Simulation summary

According to HSE06 on r2SCAN geometries, an O atom (bonded to 3 In and 1 Zn; 3.58 Å from the defect) at an O vacancy (charge +2; the missing O was bonded to 2 In and 1 Zn; nearest metals Zn at 2.8 Å, In at 2.9 Å, Zn at 3.2 Å, In at 3.3 Å and Ga at 3.6 Å) in amorphous InGaZnO4 of low density (5.53 g/cm³) (remark: such values missed their lab check; a learned potential made the glass; the sign means little, as η is near 1) has a nuclear quadrupole coupling constant C_Q of ¹⁷O of -1.91 MHz.